Computed values

Q: What does HSE06-D3(BJ)//r²SCAN+rVV10 with a CCSD(T) cluster correction give for the etch step (*O)3SiF + CHF3(g) → (*O)2SiF2 + *OCHF2 (CHF3 breaking the Si-O back bond) on low-cristobalite SiO2(101) surface with 4.9 F per 100 Å² (computational cell spanning 1.63 nm² in the surface plane) (remark: r2SCAN+rVV10 missed its lab check on barriers)?
A: The activation barrier (from the adsorbed state) is 3.12 eV, the transition-state energy (relative to the separated reactants) is 2.93 eV, the reverse barrier is 2.36 eV and the overall barrier (largest rise from any state to a later one) is 3.12 eV.

Task: estimate the ωB97M-V//r²SCAN+rVV10 with a CCSD(T) cluster correction result for the reaction BCl3(g) + H* → BCl2* + HCl(g) (exchange with a surface group; the two bonds swap partners) at a surface Si atom that is rebonded to a step on hydrogen-terminated Si(001)-2×1 surface with SB steps in the rebonded configuration (cell cross-section 4.73 nm² parallel to the surface) (remark: not checked against measurements).
Answer: activation barrier (from the adsorbed state) 1.69 eV, transition-state energy (relative to the separated reactants) 1.33 eV, reverse barrier (from the adsorbed products) 0.98 eV and overall barrier (largest rise from any state to a later one, desorption included) 1.69 eV